Relaxed structures from a DFT study of these cases:
- (cyclopentadienyl)tris(dimethylamido)hafnium adsorbed on a full inhibitor layer of 1-hexyne (bound by BuCCH + OH* → C6H9* + H2O; 5.0 per nm²) on amorphous HfO2 with 6.7 OH per nm²
- the reaction O-H* + HfCp(NMe2)3 → O-Hf(C5H5)(NMe2)2* + HNMe2 (HfCp(NMe2)3 = (cyclopentadienyl)tris(dimethylamido)hafnium) at a full inhibitor layer of 1-hexyne (bound by BuCCH + OH* → C6H9* + H2O; 5.0 per nm²) on amorphous HfO2 with 6.7 OH per nm²
- (cyclopentadienyl)tris(dimethylamido)hafnium adsorbed on a full inhibitor layer of 1-hexyne (bound by BuCCH + OH* → C6H9* + H2O; 5.0 per nm²), less one molecule per cell, on amorphous HfO2 with 6.7 OH per nm²
- the reaction O-H* + HfCp(NMe2)3 → O-Hf(C5H5)(NMe2)2* + HNMe2 (HfCp(NMe2)3 = (cyclopentadienyl)tris(dimethylamido)hafnium) at a full inhibitor layer of 1-hexyne (bound by BuCCH + OH* → C6H9* + H2O; 5.0 per nm²), less one molecule per cell, on amorphous HfO2 with 6.7 OH per nm²

They can include metastable forms and reference structures, such as a clean host or a free molecule. Learned potentials proposed many of the starting structures, and made any amorphous part.

A slab (C47H85Hf29N3O57), relaxed in r2SCAN+rVV10 with the first 49 atoms held:
221
Lattice="11.0452 0 0 -0.3012 10.8186 0 0 0 35" pbc="T T F"
H 3.936 6.808 6
O 4.147 7.473 6.655
H 0.503 1.544 7.021
H 2.618 3.776 7.005
O 1.034 0.885 7.479
O 1.971 3.436 7.627
H 6.892 8.544 7.691
O 1.544 9.102 7.87
O 9.528 8.735 8.066
Hf 3.057 7.979 8.209
H 4.377 10.627 8.22
O 2.018 6.307 8.3
O 4.565 9.685 8.312
O 6.901 8.257 8.61
Hf -0.088 9.996 8.559
O 10.165 4.413 8.75
Hf 2.333 1.742 8.914
O 4.261 1.958 8.916
Hf 1.026 4.792 8.981
H 6.879 6.044 8.958
O 9.872 0.572 9.287
O 6.962 5.309 9.578
O 7.571 2.533 9.751
Hf 8.725 8.243 9.782
O 1.72 0.124 9.932
Hf 5.617 9.168 10.042
O 1.548 3.061 10.13
Hf 8.717 4.309 10.109
O 3.958 7.954 10.117
Hf 5.618 2.347 10.356
O 9.403 6.454 10.389
O 10.53 9.066 10.431
O 5.564 0.263 10.567
Hf 8.797 1.012 10.78
O 7.66 9.826 10.836
O 0.983 5.385 10.872
O 5.046 4.194 10.951
O 6.887 7.56 10.973
O 9.74 2.813 11.216
Hf 6.206 5.764 11.69
O 1.466 8.172 11.661
Hf 0.733 10.249 11.7
Hf -0.152 6.857 11.828
Hf 0.517 3.438 11.92
O 7.726 4.499 11.956
O 4.279 2.079 12.061
O 6.846 1.814 12.203
Hf 3.387 7.977 12.179
O 5.192 9.052 12.168
O 9.962 0.184 12.259
O 1 1.496 12.343
O 4.18 6.122 12.356
O 2.795 10.182 12.539
Hf 5.145 0.292 12.637
O 10.284 5.036 12.587
Hf 7.378 8.706 12.742
Hf 4.052 3.946 12.818
O 9.4 8.097 12.78
O 2.087 4.035 13.182
O 6.745 6.898 13.469
O 6.685 10.47 13.491
Hf 7.474 3.159 13.585
O 5.799 4.327 13.635
O 0.427 9.924 13.713
O 0.393 6.862 13.913
Hf 10.785 1.078 13.986
O -0.041 3.158 14.202
O 8.855 1.759 14.266
O 2.977 8.102 14.254
O 4.437 0.085 14.551
Hf 10.246 5.146 14.57
Hf 10.139 8.622 14.736
O 8.286 4.73 14.793
O 7.932 8.769 14.833
Hf 2.223 10.074 14.752
O 3.881 2.808 14.867
O 6.529 1.915 15.034
Hf 7.901 0.161 15.142
O 1.566 1.237 15.064
Hf 1.898 3.34 15.134
H 5.755 4.933 15.062
O 3.235 5.274 15.308
Hf 7.476 6.679 15.348
Hf 1.878 6.817 15.406
O 9.613 10.546 15.395
O 9.49 6.84 15.6
O 0.765 5.027 15.802
O 0.907 8.646 15.818
Hf 4.875 1.452 15.963
O 5.888 5.406 15.955
O 6.539 0.027 16.691
H 9.589 2.647 16.712
C 3.005 10.545 16.901
Hf 4.225 4.955 17.079
H 6.119 9.963 17.085
H 8.441 3.882 17.205
C 6.99 7.669 17.294
C 2.566 3.393 17.438
H 0.163 1.221 17.561
C 9.098 3.097 17.583
C 2.817 6.674 17.58
C 5.271 2.884 17.743
C 1.75 2.556 17.815
H 8.451 2.331 18.027
C 1.81 7.229 18.019
C 3.459 10.392 18.031
H 10.836 4.274 18.09
H 10.8 7.488 18.345
C 0.73 1.693 18.372
C 7.018 8.094 18.442
C 10.112 3.622 18.592
H 0.742 8.921 18.572
C 0.715 7.838 18.744
H 1.213 0.871 18.909
C 5.557 2.841 18.937
C 4.617 5.658 19.186
C 10.855 2.499 19.308
H 9.604 4.244 19.334
H 3.991 8.998 19.447
C 3.913 10.094 19.373
H 4.927 10.487 19.519
H 7.259 10.637 19.598
H 8.778 9.781 19.743
H 10.136 1.804 19.756
C 7.051 8.491 19.834
H 0.416 2.907 20.124
H 7.114 4.59 20.08
C 7.756 9.819 20.135
H 8.029 3.096 20.215
C 0.832 7.505 20.239
H 6.027 8.521 20.218
H 1.956 10.319 20.235
C 5.896 2.851 20.342
C 4.474 5.901 20.381
H 0.788 6.417 20.369
H 7.541 7.692 20.407
H 3.293 0.9 20.465
C 2.982 10.622 20.471
C 7.177 3.644 20.625
H 1.823 7.813 20.588
H 5.994 1.816 20.701
H 9.817 7.886 20.697
H 5.056 3.299 20.887
H -0.176 9.265 20.935
C 10.802 8.179 21.075
H 8.646 1.367 21.535
C 7.774 10.092 21.635
H 9.998 0.265 21.761
H 8.541 5.727 21.765
C 4.204 6.135 21.791
H 3.316 8.991 21.813
C 3.339 10.086 21.849
H 3.215 6.606 21.893
C 8.955 0.447 22.036
H 9.535 4.29 22.025
H 6.746 10.264 21.98
C 7.393 3.923 22.102
H 5.304 7.97 22.067
H 4.371 10.36 22.102
H 8.111 9.187 22.154
C 8.617 4.797 22.338
H 4.116 5.17 22.311
H 2.333 3.359 22.44
H 6.501 4.416 22.502
H 6.221 6.537 22.462
C 5.228 6.99 22.544
C -0.135 7.833 22.553
H 1.352 10.407 22.636
H 7.492 2.983 22.657
H 10.745 6.766 22.715
H 0.86 8.076 22.94
C 2.391 10.589 22.926
H 8.92 0.629 23.113
H 2.817 0.841 23.095
C 1.586 3.566 23.193
H 10.179 8.382 23.152
H 0.556 1.601 23.419
H 5.016 2.02 23.357
H 8.734 5.059 23.391
C 0.647 2.636 23.711
H 1.93 5.711 23.67
H 4.492 3.662 23.774
C 1.366 4.805 23.832
H 2.561 10.089 23.883
C 4.854 7.175 24.007
H 3.859 7.635 24.067
C 4.847 2.718 24.197
H 5.945 9.025 24.296
H 4.761 6.195 24.492
H 5.833 2.917 24.646
C 10.888 3.306 24.66
C 0.292 4.642 24.744
H 6.855 7.58 24.732
C 5.862 8.036 24.755
H 4.665 0.221 25.027
N 3.914 2.196 25.167
H 10.087 2.867 25.236
H -0.118 5.405 25.389
Hf 2.187 3.202 25.637
H 1.049 0.517 25.706
C 4.438 0.996 25.778
H 5.581 8.177 25.801
H 1.743 6.493 26.015
H 5.38 1.196 26.315
H 3.726 0.58 26.492
H 3.393 6.879 26.52
N 2.877 4.837 26.648
C 2.524 6.236 26.728
C 0.885 0.742 26.765
H 10.845 0.708 26.951
N 1.461 2.021 27.122
H 4.893 5.149 27.233
H 1.039 10.74 27.34
H 4.28 3.509 27.504
C 4.007 4.566 27.527
H 2.166 6.503 27.734
C 1.272 2.319 28.523
H 3.773 4.83 28.569
H 0.205 2.341 28.794
H 1.7 3.292 28.767
H 1.75 1.563 29.163

A slab (C47H85Hf29N3O57), relaxed in r2SCAN+rVV10 with the first 49 atoms held:
221
Lattice="11.0452 0 0 -0.3012 10.8186 0 0 0 35" pbc="T T F"
H 3.936 6.808 6
O 4.147 7.473 6.655
H 0.503 1.544 7.021
H 2.618 3.776 7.005
O 1.034 0.885 7.479
O 1.971 3.436 7.627
H 6.892 8.544 7.691
O 1.544 9.102 7.87
O 9.528 8.735 8.066
Hf 3.057 7.979 8.209
H 4.377 10.627 8.22
O 2.018 6.307 8.3
O 4.565 9.685 8.312
O 6.901 8.257 8.61
Hf -0.088 9.996 8.559
O 10.165 4.413 8.75
Hf 2.333 1.742 8.914
O 4.261 1.958 8.916
Hf 1.026 4.792 8.981
H 6.879 6.044 8.958
O 9.872 0.572 9.287
O 6.962 5.309 9.578
O 7.571 2.533 9.751
Hf 8.725 8.243 9.782
O 1.72 0.124 9.932
Hf 5.617 9.168 10.042
O 1.548 3.061 10.13
Hf 8.717 4.309 10.109
O 3.958 7.954 10.117
Hf 5.618 2.347 10.356
O 9.403 6.454 10.389
O 10.53 9.066 10.431
O 5.564 0.263 10.567
Hf 8.797 1.012 10.78
O 7.66 9.826 10.836
O 0.983 5.385 10.872
O 5.046 4.194 10.951
O 6.887 7.56 10.973
O 9.74 2.813 11.216
Hf 6.206 5.764 11.69
O 1.466 8.172 11.661
Hf 0.733 10.249 11.7
Hf -0.152 6.857 11.828
Hf 0.517 3.438 11.92
O 7.726 4.499 11.956
O 4.279 2.079 12.061
O 6.846 1.814 12.203
Hf 3.387 7.977 12.179
O 5.192 9.052 12.168
O 9.973 0.183 12.254
O 1.008 1.5 12.344
O 4.182 6.125 12.359
O 2.801 10.177 12.545
Hf 5.144 0.293 12.639
O 10.284 5.036 12.596
Hf 7.376 8.709 12.74
Hf 4.051 3.944 12.815
O 9.399 8.101 12.773
O 2.085 4.048 13.179
O 6.749 6.899 13.464
O 6.683 10.473 13.488
Hf 7.478 3.166 13.58
O 5.801 4.338 13.624
O 0.433 9.924 13.712
O 0.382 6.865 13.921
Hf 10.797 1.078 13.984
O 8.865 1.761 14.243
O -0.031 3.159 14.213
O 2.969 8.093 14.259
O 4.434 0.104 14.559
Hf 10.238 5.149 14.584
Hf 10.132 8.622 14.729
O 3.881 2.823 14.835
O 8.281 4.718 14.827
O 7.931 8.777 14.831
Hf 2.233 10.071 14.757
O 6.539 1.926 15.013
Hf 7.91 0.172 15.133
O 1.588 1.229 15.064
Hf 1.898 3.36 15.133
H 5.709 4.957 15.066
O 3.195 5.258 15.339
Hf 7.458 6.68 15.345
Hf 1.861 6.83 15.423
O 9.62 10.549 15.389
O 9.474 6.847 15.602
O 0.745 5.032 15.829
O 0.892 8.656 15.818
Hf 4.887 1.497 15.946
O 5.837 5.449 15.945
O 6.555 0.054 16.681
H 9.824 2.321 16.716
C 3.067 10.502 16.922
Hf 4.19 4.991 17.11
H 6.102 9.989 17.06
H 0.412 0.961 17.307
H 8.523 3.342 17.293
C 6.87 7.675 17.252
C 2.587 3.35 17.444
C 9.218 2.556 17.595
C 2.85 6.771 17.567
C 1.825 2.432 17.745
C 5.413 2.98 17.652
H 8.619 1.669 17.838
C 1.929 7.442 18.03
C 3.595 10.748 18.006
C 0.937 1.369 18.177
H 0.883 9.209 18.259
C 6.735 8.08 18.398
H 1.551 0.547 18.545
H 10.708 3.826 18.496
C 6.011 3.323 18.67
H -0.024 7.776 18.703
C 10.095 2.96 18.774
C 0.968 8.24 18.761
H 8.338 4.81 18.859
H 5.485 0.51 19.23
C -0.049 1.834 19.248
C 4.456 0.146 19.334
C 4.362 5.545 19.294
H 6.956 5.756 19.343
H 10.381 0.975 19.54
H 9.478 3.273 19.617
H 7.168 10.553 19.576
H 3.576 2.076 19.734
C 7.616 4.952 19.665
C 6.772 3.686 19.843
C 6.613 8.472 19.784
H 4.221 9.989 19.829
H 5.559 8.642 20.023
H 8.505 9.492 19.963
H 0.51 2.149 20.136
H 7.421 2.835 20.093
H 10.244 5.908 20.145
C 3.675 1.108 20.233
H 9.082 7.226 20.238
C 1.413 8.405 20.219
H 2.437 8.793 20.223
C 7.45 9.688 20.186
H 2.663 0.721 20.392
H 6.9 7.619 20.411
C 4.23 5.753 20.496
H 0.435 10.299 20.503
H 6.083 3.831 20.684
H 1.459 7.422 20.7
C 9.445 6.336 20.757
C 8.329 5.323 20.958
C 0.516 9.337 21.02
H 10.546 8.927 21.062
H 5.367 1.672 21.433
H 8.748 4.427 21.433
C 4.348 1.297 21.584
H 8.144 1.261 21.61
H 7.587 5.714 21.665
H 9.879 6.643 21.713
C 7.271 9.988 21.665
H 3.409 3.205 21.949
C 4.01 5.976 21.918
H 4.031 8.137 21.853
H 6.21 10.171 21.867
H 9.468 0.168 22.004
H 4.454 0.326 22.084
H 10.395 2.828 22.112
H 0.693 4.872 22.132
H 2.936 5.873 22.127
C 8.399 0.345 22.152
H 7.535 9.093 22.236
H 5.557 7.427 22.333
C 1.046 9.551 22.43
H 2.048 9.99 22.409
C 3.563 2.255 22.466
H 4.498 5.19 22.512
C 4.472 7.335 22.456
H 2.575 1.845 22.697
H 1.117 8.598 22.961
H 0.404 10.214 23.015
H 8.234 0.531 23.216
C 10.496 2.826 23.21
H 7.493 3.3 23.201
C 0.685 4.856 23.235
H 0.366 2.258 23.443
H 4.073 2.456 23.411
H 9.655 2.275 23.625
H 1.614 4.359 23.556
H 6.631 5.798 23.626
H 0.714 5.891 23.587
H 9.459 8.548 23.572
N 10.56 4.166 23.748
H 8.055 7.494 23.761
C 4.099 7.527 23.92
H 4.261 9.691 23.941
H 3.007 7.502 24.019
C 7.371 3.771 24.165
C 8.856 7.993 24.307
C 6.928 5.095 24.388
H 5.733 8.857 24.435
H 4.473 6.678 24.504
C 4.641 8.828 24.495
N 9.662 7.041 25.04
H 8.396 8.743 24.972
H 0.319 8.302 25.051
Hf 9.38 5.013 25.179
C 7.64 3.185 25.422
H 4.359 8.957 25.541
H 8.008 2.184 25.598
C 10.724 7.739 25.746
C 6.922 5.329 25.784
H 0.888 3.31 25.929
H 6.641 6.252 26.27
H 0.309 7.035 26.291
C 7.363 4.148 26.424
H 10.317 8.469 26.464
N 10.545 4.613 26.798
C 0.632 3.72 26.907
H 1.517 4.244 27.3
H 7.479 4.003 27.488
H 0.427 2.881 27.589
H 9.351 5.871 27.991
C 10.186 5.17 28.085
H -0.019 5.726 28.528
H 9.894 4.392 28.809

A slab (C47H85Hf29N3O57), relaxed in r2SCAN+rVV10 with the first 49 atoms held:
221
Lattice="11.0452 0 0 -0.3012 10.8186 0 0 0 35" pbc="T T F"
H 3.936 6.808 6
O 4.147 7.473 6.655
H 0.503 1.544 7.021
H 2.618 3.776 7.005
O 1.034 0.885 7.479
O 1.971 3.436 7.627
H 6.892 8.544 7.691
O 1.544 9.102 7.87
O 9.528 8.735 8.066
Hf 3.057 7.979 8.209
H 4.377 10.627 8.22
O 2.018 6.307 8.3
O 4.565 9.685 8.312
O 6.901 8.257 8.61
Hf -0.088 9.996 8.559
O 10.165 4.413 8.75
Hf 2.333 1.742 8.914
O 4.261 1.958 8.916
Hf 1.026 4.792 8.981
H 6.879 6.044 8.958
O 9.872 0.572 9.287
O 6.962 5.309 9.578
O 7.571 2.533 9.751
Hf 8.725 8.243 9.782
O 1.72 0.124 9.932
Hf 5.617 9.168 10.042
O 1.548 3.061 10.13
Hf 8.717 4.309 10.109
O 3.958 7.954 10.117
Hf 5.618 2.347 10.356
O 9.403 6.454 10.389
O 10.53 9.066 10.431
O 5.564 0.263 10.567
Hf 8.797 1.012 10.78
O 7.66 9.826 10.836
O 0.983 5.385 10.872
O 5.046 4.194 10.951
O 6.887 7.56 10.973
O 9.74 2.813 11.216
Hf 6.206 5.764 11.69
O 1.466 8.172 11.661
Hf 0.733 10.249 11.7
Hf -0.152 6.857 11.828
Hf 0.517 3.438 11.92
O 7.726 4.499 11.956
O 4.279 2.079 12.061
O 6.846 1.814 12.203
Hf 3.387 7.977 12.179
O 5.192 9.052 12.168
O 9.974 0.183 12.253
O 1.008 1.501 12.343
O 4.182 6.124 12.355
O 2.8 10.177 12.545
Hf 5.144 0.292 12.639
O 10.284 5.036 12.595
Hf 7.375 8.707 12.742
Hf 4.051 3.943 12.815
O 9.397 8.101 12.773
O 2.084 4.048 13.179
O 6.749 6.897 13.465
O 6.683 10.472 13.49
Hf 7.477 3.167 13.58
O 5.8 4.335 13.625
O 0.432 9.924 13.711
O 0.382 6.865 13.92
Hf 10.796 1.078 13.982
O 8.865 1.761 14.244
O -0.032 3.158 14.213
O 2.969 8.092 14.258
O 4.434 0.104 14.558
Hf 10.238 5.15 14.582
Hf 10.13 8.622 14.729
O 3.879 2.822 14.836
O 8.281 4.719 14.827
O 7.929 8.774 14.834
Hf 2.232 10.071 14.757
O 6.539 1.927 15.016
Hf 7.909 0.173 15.133
O 1.588 1.228 15.061
Hf 1.897 3.359 15.131
H 5.708 4.957 15.07
O 3.194 5.259 15.337
Hf 7.46 6.68 15.348
Hf 1.859 6.831 15.423
O 9.619 10.549 15.388
O 9.476 6.847 15.601
O 0.744 5.032 15.826
O 0.892 8.657 15.816
Hf 4.887 1.495 15.946
O 5.838 5.447 15.949
O 6.554 0.053 16.683
H 9.8 2.335 16.698
C 3.063 10.5 16.921
Hf 4.185 4.986 17.107
H 6.101 9.99 17.065
H 0.393 0.974 17.283
H 8.498 3.349 17.287
C 6.886 7.663 17.266
C 2.579 3.352 17.443
C 9.196 2.562 17.581
C 2.843 6.762 17.572
C 1.811 2.435 17.736
C 5.399 2.974 17.658
H 8.599 1.671 17.821
C 1.915 7.431 18.025
C 3.586 10.747 18.008
C 0.918 1.372 18.158
H 0.875 9.202 18.247
C 6.726 8.063 18.411
H 1.53 0.544 18.519
H 10.69 3.828 18.485
C 5.991 3.307 18.682
H -0.042 7.772 18.685
C 0.951 8.233 18.749
C 10.076 2.961 18.76
H 8.298 4.803 18.872
H 5.46 0.536 19.237
C 10.977 1.832 19.231
C 4.439 0.151 19.338
C 4.342 5.538 19.289
H 6.922 5.741 19.386
H 10.36 0.971 19.518
H 9.46 3.27 19.605
H 7.124 10.535 19.597
H 3.531 2.067 19.742
C 7.587 4.934 19.689
C 6.577 8.449 19.796
H 4.222 9.995 19.832
C 6.747 3.664 19.862
H 5.518 8.608 20.017
H 8.459 9.479 20.008
H 0.49 2.144 20.121
H 7.398 2.812 20.107
H 10.226 5.889 20.143
C 3.634 1.096 20.234
H 9.049 7.196 20.233
C 1.385 8.398 20.211
H 2.406 8.796 20.223
C 7.4 9.671 20.213
H 2.623 0.696 20.373
H 6.864 7.598 20.427
C 4.186 5.731 20.491
H 0.393 10.284 20.506
H 6.054 3.802 20.701
H 1.439 7.413 20.689
C 9.426 6.315 20.758
C 8.32 5.294 20.975
H 10.505 8.898 21.034
C 0.472 9.315 21.011
H 8.75 4.395 21.435
H 5.296 1.677 21.47
H 8.097 1.241 21.626
C 4.282 1.279 21.598
H 7.59 5.676 21.7
H 9.864 6.636 21.707
C 7.194 9.976 21.688
C 3.941 5.938 21.91
H 3.969 8.099 21.871
H 6.131 10.168 21.869
H 3.296 3.163 21.98
H 9.394 0.135 22.074
H 4.398 0.303 22.086
H 2.863 5.84 22.098
C 8.323 0.328 22.187
H 10.39 2.753 22.182
H 0.61 4.84 22.18
H 7.441 9.08 22.268
H 5.491 7.379 22.354
C 0.982 9.514 22.431
H 1.981 9.962 22.43
C 3.462 2.207 22.483
H 4.415 5.141 22.502
C 4.404 7.289 22.468
H 2.48 1.772 22.689
H 1.054 8.553 22.95
H 0.326 10.162 23.017
H 8.126 0.53 23.243
H 7.447 3.241 23.174
C 10.475 2.767 23.282
C 0.608 4.829 23.283
H 3.953 2.403 23.44
H 0.352 2.221 23.536
H 1.55 4.357 23.602
H 6.553 5.72 23.647
H 0.612 5.866 23.63
H 9.363 8.442 23.57
H 9.637 2.203 23.69
N 10.502 4.113 23.803
H 7.942 7.414 23.795
C 4.022 7.464 23.932
H 2.93 7.427 24.025
H 4.15 9.631 23.979
C 7.308 3.689 24.147
C 8.756 7.914 24.323
C 6.85 5.002 24.396
H 4.403 6.614 24.51
C 4.546 8.767 24.521
H 5.637 8.814 24.457
H 8.314 8.688 24.974
N 9.553 6.969 25.074
H 0.228 8.205 25.054
Hf 9.289 4.939 25.218
C 7.571 3.076 25.393
H 7.946 2.074 25.548
H 4.266 8.878 25.57
C 6.826 5.204 25.798
C 10.625 7.668 25.763
H 0.846 3.327 25.994
H 6.53 6.113 26.301
H 0.199 6.967 26.325
C 7.273 4.012 26.415
H 10.229 8.42 26.464
N 10.435 4.558 26.855
C 0.556 3.712 26.972
H 1.412 4.267 27.389
H 7.377 3.844 27.476
H 0.375 2.855 27.64
H 9.17 5.758 28.034
C 10.034 5.093 28.138
H 10.843 5.684 28.595
H 9.765 4.3 28.855

A slab (C36H62Hf28O57), relaxed in r2SCAN+rVV10 with the first 49 atoms held:
183
Lattice="11.0452 0 0 -0.3012 10.8186 0 0 0 32.5" pbc="T T F"
H 3.936 6.808 6
O 4.147 7.473 6.655
H 0.503 1.544 7.021
H 2.618 3.776 7.005
O 1.034 0.885 7.479
O 1.971 3.436 7.627
H 6.892 8.544 7.691
O 1.544 9.102 7.869
O 9.528 8.735 8.066
Hf 3.057 7.979 8.209
H 4.377 10.627 8.22
O 2.018 6.307 8.3
O 4.565 9.685 8.312
O 6.901 8.257 8.61
Hf -0.088 9.996 8.559
O 10.165 4.413 8.75
Hf 2.333 1.742 8.914
O 4.261 1.958 8.916
Hf 1.026 4.792 8.981
H 6.879 6.044 8.958
O 9.872 0.572 9.287
O 6.962 5.309 9.578
O 7.571 2.533 9.751
Hf 8.725 8.243 9.782
O 1.72 0.124 9.932
Hf 5.617 9.168 10.042
O 1.548 3.061 10.13
Hf 8.717 4.309 10.109
O 3.958 7.954 10.117
Hf 5.618 2.347 10.356
O 9.403 6.454 10.389
O 10.53 9.066 10.431
O 5.564 0.263 10.567
Hf 8.797 1.012 10.78
O 7.66 9.826 10.836
O 0.983 5.385 10.872
O 5.046 4.194 10.951
O 6.887 7.56 10.973
O 9.74 2.813 11.216
Hf 6.206 5.764 11.69
O 1.466 8.172 11.661
Hf 0.733 10.249 11.7
Hf -0.152 6.857 11.828
Hf 0.517 3.438 11.92
O 7.726 4.499 11.956
O 4.279 2.079 12.061
O 6.846 1.814 12.203
Hf 3.387 7.977 12.179
O 5.192 9.052 12.168
O 9.973 0.183 12.254
O 1.008 1.5 12.342
O 4.181 6.124 12.354
O 2.8 10.177 12.545
Hf 5.148 0.293 12.638
O 10.283 5.036 12.597
Hf 7.376 8.705 12.742
Hf 4.052 3.944 12.816
O 9.398 8.101 12.775
O 2.085 4.044 13.177
O 6.752 6.898 13.469
O 6.685 10.471 13.489
Hf 7.477 3.169 13.581
O 5.8 4.339 13.627
O 0.431 9.923 13.71
O 0.382 6.864 13.92
Hf 10.796 1.077 13.98
O 8.865 1.763 14.242
O -0.032 3.157 14.212
O 2.969 8.092 14.258
O 4.436 0.106 14.556
Hf 10.236 5.149 14.584
Hf 10.132 8.623 14.73
Hf 2.232 10.071 14.749
O 3.883 2.825 14.841
O 8.279 4.722 14.833
O 7.928 8.775 14.837
O 6.54 1.926 15.015
Hf 7.912 0.174 15.132
O 1.589 1.226 15.06
Hf 1.895 3.358 15.132
H 5.707 4.981 15.064
O 3.19 5.256 15.331
Hf 7.463 6.688 15.358
Hf 1.858 6.831 15.42
O 9.62 10.55 15.387
O 9.479 6.847 15.602
O 0.743 5.03 15.828
O 0.891 8.657 15.816
Hf 4.888 1.495 15.946
O 5.831 5.469 15.946
O 6.562 0.053 16.683
H 9.825 2.306 16.69
C 3.071 10.484 16.906
Hf 4.185 4.982 17.101
H 6.118 9.99 17.069
H 0.433 0.94 17.279
H 8.521 3.32 17.275
C 6.949 7.677 17.303
C 2.583 3.343 17.444
C 9.21 2.526 17.567
C 2.847 6.761 17.561
C 1.826 2.42 17.741
C 5.41 2.98 17.655
H 8.605 1.637 17.789
C 1.925 7.431 18.022
C 3.622 10.704 17.984
C 0.944 1.346 18.158
H 0.904 9.209 18.288
C 6.869 8.126 18.44
H 1.564 0.527 18.524
H 10.681 3.784 18.511
C 5.994 3.327 18.68
H -0.023 7.779 18.704
C 10.074 2.906 18.762
C 0.975 8.229 18.769
H 8.318 4.79 18.886
H 5.53 0.428 19.205
C 10.984 1.781 19.223
C 4.5 0.066 19.309
C 4.363 5.56 19.272
H 6.971 5.761 19.408
H 10.377 0.906 19.483
H 9.445 3.192 19.606
H 7.346 10.635 19.586
H 3.625 1.988 19.747
C 7.611 4.932 19.706
C 6.819 8.551 19.824
H 8.717 9.578 19.842
H 4.264 9.895 19.777
C 6.742 3.681 19.867
H 0.477 2.083 20.128
H 7.375 2.818 20.119
H 10.297 5.732 20.138
H 5.782 8.744 20.114
C 3.723 1.011 20.228
H 9.198 7.104 20.198
C 1.428 8.351 20.229
H 2.457 8.722 20.239
C 7.687 9.767 20.163
H 2.71 0.623 20.378
C 4.232 5.766 20.473
H 7.128 7.708 20.454
H 0.497 10.256 20.581
H 6.044 3.828 20.699
C 9.528 6.217 20.745
H 1.462 7.355 20.681
C 8.364 5.265 20.99
H 10.566 8.888 21.073
C 0.546 9.271 21.059
H 5.415 1.546 21.44
H 8.374 1.375 21.514
H 8.744 4.344 21.452
C 4.396 1.169 21.583
H 7.664 5.696 21.718
H 9.992 6.544 21.68
C 7.645 10.073 21.654
H 9.799 0.377 21.782
C 4.041 5.981 21.9
H 4.074 8.14 21.864
C 8.744 0.491 22.041
H 3.493 3.083 22.008
H 6.6 10.196 21.963
H 4.501 0.186 22.058
H 2.971 5.896 22.135
H 5.624 7.409 22.236
H 8.021 9.201 22.205
C 4.549 7.329 22.427
C 3.611 2.109 22.487
H 4.532 5.182 22.472
C 1.062 9.414 22.484
H 2.08 9.813 22.491
H 2.61 1.713 22.679
H 1.088 8.443 22.986
H 8.681 0.693 23.112
H 0.437 10.083 23.081
H 4.102 2.257 23.451
C 4.281 7.503 23.915
H 4.324 9.671 23.956
H 3.203 7.43 24.099
H 5.883 8.917 24.287
H 4.741 6.672 24.462
C 4.806 8.826 24.454
H 4.624 8.926 25.526
